DFT results

Au2Cs3Cl (Immm, No. 71) by PBEsol => transverse speed of sound in a polycrystal 0.990 km/s, elastic Debye temperature 93.52 K
Hg6S2Te3Se (P1, No. 1) by PET-MAD-S 1.6 (machine-learned potential) => transverse speed of sound in a polycrystal 1.311 km/s, elastic Debye temperature 139.7 K
PtPdCr6N2 (Fm-3m, No. 225) by PBEsol => transverse speed of sound in a polycrystal 4.086 km/s, elastic Debye temperature 611.0 K
Ba2CaZn3O3S3 (R3) by LC-ωPBE => transverse speed of sound in a polycrystal 2.573 km/s, elastic Debye temperature 317.8 K
Cs2P2S5O (Imm2, No. 44) by PBEsol => transverse speed of sound in a polycrystal 1.333 km/s, elastic Debye temperature 142.9 K
Al4HfZrN4 (P2/m) by rVV10 => transverse speed of sound in a polycrystal 4.160 km/s, elastic Debye temperature 601.5 K
Au8MnTi3 (Immm, No. 71) by MACE-MPA-0 (machine-learned potential) => transverse speed of sound in a polycrystal 2.100 km/s, elastic Debye temperature 271.8 K
Zn3AsCl2I (Pm) by PBEsol => transverse speed of sound in a polycrystal 1.815 km/s, elastic Debye temperature 201.6 K
Y2GaScInN5 (Cm, No. 8) by PBEsol => transverse speed of sound in a polycrystal 2.611 km/s, elastic Debye temperature 354.1 K
Zn2HgSSe2 (Cm, No. 8) by PBEsol => transverse speed of sound in a polycrystal 1.972 km/s, elastic Debye temperature 231.1 K
PtPdNa2P2S8 (Fmmm, No. 69) by MACE-MPA-0 (machine-learned potential) => transverse speed of sound in a polycrystal 1.945 km/s, elastic Debye temperature 223.0 K
Ta4As3P5 (P1, No. 1) by r2SCAN => transverse speed of sound in a polycrystal 3.558 km/s, elastic Debye temperature 457.6 K
AgCuRbFrTe2 (C2/m, No. 12) by PET-MAD-S 1.6 (machine-learned potential) => transverse speed of sound in a polycrystal 1.559 km/s, elastic Debye temperature 158.0 K
AlGaCu2Te2Se2 (C2, No. 5) by PBEsol => transverse speed of sound in a polycrystal 2.237 km/s, elastic Debye temperature 258.1 K
BaSrFe4P2As2 (Amm2) by HSE06 => transverse speed of sound in a polycrystal 3.100 km/s, elastic Debye temperature 393.3 K
Sn2HfSiO8 (C2/m) by PBEsol => transverse speed of sound in a polycrystal 3.859 km/s, elastic Debye temperature 575.1 K
WRuCo4Si4 (Cmmm, No. 65) by PBEsol => transverse speed of sound in a polycrystal 2.429 km/s, elastic Debye temperature 356.5 K
Ag2RbKO4 (Amm2, No. 38) by PBEsol => transverse speed of sound in a polycrystal 1.812 km/s, elastic Debye temperature 222.3 K
MgSrBa2O (P4/mmm, No. 123) by PBEsol => transverse speed of sound in a polycrystal 1.982 km/s, elastic Debye temperature 207.1 K
ZnCuPt2 (Pmmm, No. 47) by HSE06 => transverse speed of sound in a polycrystal 2.013 km/s, elastic Debye temperature 280.2 K
Au2NiAg3In2 (C222) by SevenNet-0 (machine-learned potential) => transverse speed of sound in a polycrystal 0.929 km/s, elastic Debye temperature 120.2 K
Al3As2P (P3m1, No. 156) by PBEsol => transverse speed of sound in a polycrystal 3.564 km/s, elastic Debye temperature 421.3 K
Ni5Cr (P4/mmm, No. 123) by PBEsol => transverse speed of sound in a polycrystal 3.450 km/s, elastic Debye temperature 525.0 K
Zn6Te5Se (Cm) by PBEsol => transverse speed of sound in a polycrystal 2.068 km/s, elastic Debye temperature 229.3 K